{"formula": "Hf2Si3Ge", "sg": "Amm2", "xc": "PET-OMAD-S (machine-learned potential)", "compression modulus [GPa]": 129}
{"formula": "LiNiGa6", "sg": "P4/mmm", "xc": "PBEsol", "compression modulus [GPa]": 64}
{"formula": "Cs2MoBr5I", "sg": "I4mm", "xc": "SevenNet-l3i5 (machine-learned potential)", "compression modulus [GPa]": 8}
{"formula": "ScAg2BiS4", "sg": "P2/m", "xc": "PBEsol", "compression modulus [GPa]": 78}
{"formula": "ScZr4TiSi4", "sg": "P4/m", "xc": "r2SCAN", "compression modulus [GPa]": 133}
{"formula": "Mg5CuNi2O8", "sg": "P4/mmm", "xc": "MACE-MPA-0 (machine-learned potential)", "compression modulus [GPa]": 163}
{"formula": "1T-VSeS", "sg": "P3m1", "xc": "r2SCAN+rVV10", "compression modulus [GPa]": 46}
{"formula": "RbKZnTe", "sg": "F-43m", "xc": "PBEsol", "compression modulus [GPa]": 15}